DFT results

- gaseous ZrH2F, name: fluorodihydridozirconium: ωB97M-V//ωB97X-D3(BJ) (remark: a ground state's spin is unsure) change in the anion's energy on relaxing from the neutral's geometry -0.11 eV